Compound; Symmetry; System; Method; Remark; Result
a-Al2O3 with a surface OH coverage of 7.2 per nm²; -; "reaction O-H* + AlMe2(OiPr) → O-AlMe2* + iPrOH (AlMe2(OiPr) = isopropoxodimethylaluminium) at a full inhibitor layer of bis(dimethylamino)dimethylsilane (bound by SiMe2(NMe2)2 + H* → SiC4H12N* + C2H7N; 1.8 per nm²), simulation cell cross-section 1.11 nm²"; r2SCAN+rVV10; "one patch of a glass that a learned potential made; the slab has a lower form"; "shorter forming-or-breaking H-O distance at the TS 1.21 Å; longer reacting H-O distance at the transition state 1.24 Å; shorter forming-or-breaking Al-O distance at the TS 1.87 Å; longer reacting Al-O distance at the transition state 1.92 Å"
CsCl-type RuAl(110)–O–CsCl-type RuAl(110) junction with 7.9 O atoms per nm²; -; sequence from the lowest layer up, close-packed atomic rows parallel to each other; PBEsol; "the same calculation in r2SCAN missed its lab check; an idealized interface; the parted faces rebuild"; work of separation W_sep at the weakest plane 3.44 J/m2
amorphous InGaZnO4; -; "Zn atom (bonded to 6 O; 3.34 Å from the defect) at an O vacancy (charge +2; the missing O was bonded to 2 In and 2 Ga; nearest metals Ga at 2.2 Å, In at 2.3 Å, Ga at 2.3 Å, In at 2.7 Å and Zn at 3.0 Å)"; LAK on r2SCAN geometries; "such values missed their lab check; a learned potential made the glass; includes a lasting rearrangement of the glass"; zinc-67 quadrupolar coupling C_Q -12.7 MHz
amorphous In-Ga-Zn-O (In:Ga:Zn = 5:1:6); -; "O atom (bonded to 3 In and 1 Zn; 3.59 Å from the defect) at interstitial H (charge -1; as a hydroxyl; nearest metals Zn at 2.5 Å, In at 2.6 Å, In at 2.6 Å, Ga at 2.7 Å and Zn at 2.9 Å)"; r2SCAN; "such values missed their lab check; a learned potential made the glass; it may ionize in a larger cell; metals trap two of the electrons, and in HSE06 such forms are almost never as stable as charge +1; the sign means little, as η is near 1"; "¹⁷O quadrupole coupling constant (C_Q) 2.48 MHz; electric field gradient asymmetry parameter 0.92"
interstitial N at the coincidence interface of B20 CoSi(001) with Ta-terminated WC-type TaN(0001); -; one solute atom per 1.54 nm², with TaN strained -0.5% and -1.5% to fit a 8:21 surface-cell match at 0° rotation; RPBE; "the same calculation in r2SCAN missed its lab check; an idealized interface, with no sites tried inside the TaN; the interface was relaxed in a higher electronic state; the host has moments that may be an artifact; the conductor would break within itself first"; Rice-Wang strengthening energy per solute atom (positive = strengthening, negative = embrittling), solute remaining on the CoSi surface 0.77 eV
substitutional Cl on Ni sites at the (111) twin boundary of MnP-type NiSi; -; solute concentration at the boundary of 1 atom/1.14 nm²; RPBE; "not checked against measurements; the cut leaves faces that lie above the crystal's plain ones"; effect of solute on work of separation, per solute atom, Rice-Wang (positive = cohesion-enhancing, negative = embrittling), ground-state solute site on either fracture surface -4.84 eV
CaF2; Fm-3m; (111) surface, fluorite-type structure, 15.7 Å slab, relaxed in the 1×1 cell, cut between atomic planes 1.57 Å apart, with F outermost on both sides, for the F atom 1.59 Å below the outermost atom; r2SCAN; -; "outward relaxation relative to the bulk-terminated position -0.02 Å; in-plane shift Δr_∥ from the bulk lattice site 0.00 Å; net Bader charge -0.85 e; minimum F-Ca distance 2.336 Å"
bare GaN(10-10); -; reaction GaCH3(g) → GaCH3* (adsorption of a growth species), periodic surface cell, 1.32 nm²; ωB97M-V//r2SCAN+rVV10; not checked against measurements; ΔE_ads (negative when energetically favorable) -2.41 eV